First-principles data

formula	symmetry	case	method	result
B20 GeRu	P213	-	r2SCANh	E_f -0.4 eV atom⁻¹
Bi2CdI12MgZn	P312	-	DFT-r2SCAN	net spin moment 0.0 μB per atom
B3C3N2	P-6m2	-	DFT-r2SCAN	crystal density 2.02 g/cm³; crystal binding energy relative to isolated atoms 6.95 eV atom⁻¹
O6W2Zr	P21/c	-	DFT-r2SCAN	atomic volume 12 Å³/atom
O5TaU	Pbcm	-	r2SCAN+U	crystal density 8.41 g/cm³; signed distance to the hull of all other phases (positive above) 21 meV/atom
Al4As2B24BaW24	P-42m	(001)-oriented surface	DFT-r2SCAN	specific surface energy 0.6 J/m²
HPt3Tb	R3m	(11-20)-oriented surface	RPBE	E_ads(C) from RPBE 2.12 eV
Sb3Te6Y	P21/m	-	r2SCAN+rVV10	atomic volume 33 Å³/atom
Ba4O19Sb6	I23	-	DFT-r2SCAN	crystal density 6.02 g/cm³; signed distance to the hull of all other phases (positive above) -2 meV/atom; crystal binding energy relative to isolated atoms 4.82 eV atom⁻¹
K3S4W	Pnma	(011)-oriented surface	DFT-r2SCAN	E_vac − E_VBM 3.1 eV
CoFeGe2	P21	-	DFT-HSE06	calculated VBM–CBM gap 0.0 eV
kesterite Ag2Se4SiZn	-	(110)-oriented surface	r2SCAN+rVV10	specific surface energy 0.6 J/m²